First-principles data

## (101)-oriented α-cristobalite SiO2 with 4.9 single surface silanol groups per square nanometer, etch step (*NH)Si(CH3)3 + H2O(g) → *NH2 + Si(CH3)3(OH)(g) (H2O breaking the last Si-N back bond), lateral cell size: 1.63 nm²
r²SCAN+rVV10 results
remark: charges from the smooth valence density
Bader effective charge of the reacting N atom at the reaction's saddle point: -1.75 e
Bader effective charge of the reacting Si atom at the reaction's saddle point: 2.85 e
Bader effective charge of the reacting O atom at the reaction's saddle point: -1.34 e
Bader effective charge of the reacting H atom at the reaction's saddle point: 0.53 e